tBuNH2 adsorbed on α-cristobalite SiO2(101) with 2.4 OSiMe3 and 2.4 OH per nm², non-dissociative adsorption, θ = 0.61 nm⁻² by r2SCAN+rVV10 (remark: distant slab atoms move, so it may depend on the cell's size; one of several forms of this termination) → d_min(H···N) for O-H···N hydrogen bonds donated by the surface 1.61 angstrom, largest change in C-C bond length on adsorption -0.013 angstrom
adsorption system of NO on hydroxylated Al2O3(0001) (α phase), 15.3 bridging OH nm^-2, non-dissociative adsorption, θ = 0.73 nm⁻² by r2SCAN+rVV10 → d_min(H···N) for O-H···N hydrogen bonds donated by the surface 2.31 angstrom, largest change in N–O bond distance upon adsorption 0.007 angstrom